First-principles data

## hydromagnesite (Mg₅(CO₃)₄(OH)₂·4H₂O)
HSE06 results
theoretical direct gap Eg^dir: 6.56 eV
theoretical E_gap with SO coupling: 6.54 eV

## Rb2GeP2 (Ibam)
r2SCAN+rVV10 results
formation energy from the elements: -0.49 eV atom⁻¹

## La₃RuIn (P2₁/m)
r²SCAN results
La-5d N(EF) per eV per La atom: 0.72
La-4f N(EF) per eV per La atom: 0.067
Ru-4d N(EF) per eV per Ru atom: 0.30
In-5s N(EF) per eV per In atom: 0.020
In-5p N(EF) per eV per In atom: 0.39

## Rb₂AgAuCl₆ (I4/mmm)
r2SCAN+rVV10 results
formation energy from the elements: -1.32 eV atom⁻¹

## K₂LiFeCl₆ (Fm3̄m)
r2SCAN+U shifted to the HSE06 gap results
refractive index extrapolated to infinite wavelength: 1.81
electronic dielectric constant: 3.29
refractive index at a wavelength of 589 nm: 1.90
Abbe value: 10
absorption threshold for vertical transitions at α = 1 μm⁻¹: 3.12 eV
theoretical excess of the optical onset over the energy gap: 0.24 eV

## SrLaCrO₄ (I4mm)
r²SCAN results
Néel transition temperature: 163 K
TMF: 394 K
Curie–Weiss θ: -404 K
magnon energy bandwidth: 70 meV
fastest spin-wave speed: 29 km/s

## Ca₂NiFeN₂ (Pmmm)
r²SCAN results
net spin moment: 0.00 μB/atom

## Cs2SnBr4Cl2 (C2/m)
r2SCAN+rVV10 results
effective mass of electrons: 0.66 mₑ

## BaAlBi₂ (P4/nmm)
r2SCAN+rVV10 results
Ba 5p orbital occupancy per atom: 6.0
occupied Ba 5p band center relative to the Fermi level: -13.83 eV
Al 3p orbital occupancy per atom: 2.1
Bi 6s orbital occupancy per atom: 1.8
occupied Bi 6s band center relative to the Fermi level: -10.57 eV
Bi 6p orbital occupancy per atom: 3.8

## CrZr2Se4 (C2/m)
r²SCAN results
bulk modulus B: 58 GPa

## Zr₂AuIn (Pmmm)
r²SCAN results
Zr 4d orbital occupancy per atom: 3.1
occupied Zr 4d band center relative to the Fermi level: -1.94 eV
Au 5d orbital occupancy per atom: 9.5
occupied Au 5d band center relative to the Fermi level: -5.01 eV
In 5s orbital occupancy per atom: 1.1
occupied In 5s band center relative to the Fermi level: -6.23 eV

## YCo₂As₂ (P4/nmm)
r²SCAN results
Y-4d N(EF) per eV per Y atom: 0.44
Co-3d N(EF) per eV per Co atom: 0.64
As-4s N(EF) per eV per As atom: 0.024
As-4p N(EF) per eV per As atom: 0.20

## Sr₂ZnReO₆ (I4/m)
r²SCAN results
imaginary part of the interband dielectric function at 3 eV: 1.6
imaginary part of the interband dielectric function at 5 eV: 3.8

## BiSbAs2 (Pm)
r2SCAN+rVV10 results
bulk modulus B: 44 GPa

## C₁₄H₁₂ClCoN₁₁ (P2₁)
r2SCAN+rVV10 results
net spin moment: 0.00 μB/atom

## SmPuSbI₂ (P3m1)
r2SCAN+rVV10 results
Pu spin moment magnitude (with SOC, without 4f moments): 5.03 Bohr magnetons
total spin magnetization (SOC included, 4f moments excluded): 5.54 μB per formula unit

## YZnAl₄ (Cmcm)
r²SCAN results
mean atoms-in-molecules (AIM) basin volume for Y: 16.5 Å^3
mean atoms-in-molecules (AIM) basin volume for Zn: 23.1 Å^3
mean atoms-in-molecules (AIM) basin volume for Al: 17.5 Å^3

## Bi2FePd3O8 (P-1)
r2SCAN+U results
logarithmic volume derivative of the magnetic moment: -0.14
bulk modulus: 98.5 GPa

## CaSc3Au4 (R-3m)
r²SCAN results
density of electronic states at εF: 0.53 per eV per atom

## ferroelectric Sn₂P₂S₆
r²SCAN results
C11: 45.5 GPa
C12: 7.4 GPa
C13: 8.9 GPa
C22: 23.9 GPa
C23: 11.0 GPa
C33: 19.7 GPa

## CrMn2Pt (P4/mmm)
r²SCAN results
unscreened Drude plasma frequency ħω_p: 4.46 eV
minimum Drude plasma frequency over polarization directions: 3.81 eV
lowest plasmon excitation energy: 11.41 eV
absorptance averaged over the solar spectrum in the opaque limit: 44 %
visible transmittance T_vis at a film thickness of 10 nm: 16 %
energy width ΔE of the hyperbolic window: 0.09 eV

## RbKGeSe2S (C2/m)
r2SCAN+rVV10 results
Rb 4p orbital occupancy per atom: 6.0
occupied Rb 4p band centre relative to the VBM: -10.25 eV
K 3p orbital occupancy per atom: 6.0
occupied K 3p band centre relative to the VBM: -13.04 eV
Ge 4s orbital occupancy per atom: 1.2
occupied Ge 4s band centre relative to the VBM: -9.36 eV

## SrYPuO6 (P-31c)
r2SCAN+U results
main component Vzz of the EFG tensor at Sr: 1.18 ×10²¹ V/m²
(Vxx − Vyy)/Vzz at the Sr site: 0.00
unsigned quadrupole coupling constant (QCC) of Sr: 8.72 MHz
Sr NQR frequency ν_NQR (highest line): 1.45 MHz
main component Vzz of the EFG tensor at Y: 8.53 ×10²¹ V/m²
(Vxx − Vyy)/Vzz at the Y site: 0.00

## Ce2Ru3Ge5 (Ibam)
r²SCAN results
cell volume per atom: 18.2 Å3/atom

## Ni(NO₃)₂·6H₂O (P1̄)
r2SCAN+U+rVV10 results
hole effective mass at 3° from the b axis: 6.2 mₑ
hole effective mass at 12° from the a* axis: 33 mₑ

## Sr2Pt3CuGe4 (P-4m2)
r²SCAN results
imaginary part of the interband dielectric function at 0.5 eV: 56
imaginary part of the interband dielectric function at 0.75 eV: 50
imaginary part of the interband dielectric function at 1 eV: 36
imaginary part of the interband dielectric function at 1.25 eV: 21
imaginary part of the interband dielectric function at 1.5 eV: 18
imaginary part of the interband dielectric function at 2 eV: 13

## Ac₂AuAs₂O (C2/m)
r²SCAN results
As 4s orbital occupancy per atom: 1.5
occupied As 4s band centre relative to the VBM: -11.18 eV
As 4p orbital occupancy per atom: 3.6
occupied As 4p band centre relative to the VBM: -2.96 eV
O 2p orbital occupancy per atom: 4.7
occupied O 2p band centre relative to the VBM: -4.17 eV

## Ba2RhN2 (I4/mmm)
r²SCAN results
magnetization: 0.10 T
spin polarisation P(EF): 100 %

## BaCa₄Si₃ (P4/mmm)
r²SCAN results
real part of the dielectric constant at a wavelength of 633 nm: 11
absorptive part ε2 of the complex permittivity for 633 nm light: 7.9

## Ti4CSb2N (P-3m1)
r²SCAN results
λ_dip (reflectance): 400 nm
R at the reflectance dip: 40 %

## YMgAl₄ (Immm)
r²SCAN results
C11: 157 GPa
C12: 40.9 GPa
C13: 39.7 GPa
C22: 97.1 GPa
C23: 22.8 GPa
C33: 178 GPa

## TaWSe₄ (P6̄m2)
r2SCAN+rVV10 results
C11: 183 GPa
C12: 51.0 GPa
C13: 13.3 GPa
C33: 41.0 GPa
C44: 9.8 GPa